Simulation summary

4H-SiC (P63mc), Sc on Si's site next to interstitial F, 4H polytype, charge +1, spin 1/2, on the quasi-cubic site of Si, about Cs symmetry, nucleus: F with 1 C at 1.45 Å and 1 Sc at 1.88 Å, part of the defect, 2.48 Å from the atom with the most spin by r2SCAN on HSE06 geometries -> Voronoi atomic spin population ρ 0.018 electrons